Computed values

## a-InGaZnO4 at a low density of 5.53 g/cm³, In atom (bonded to 6 O; 2.83 Å from the defect) at interstitial H (charge +1; as a hydroxyl; nearest metals Ga at 2.5 Å, In at 2.7 Å, In at 2.7 Å, In at 2.8 Å and Zn at 3.1 Å)
LAK on r2SCAN geometries results
remark: such values missed their lab check, which had only other elements; a learned potential made the glass
quadrupole coupling C_Q of ¹¹⁵In: 196 MHz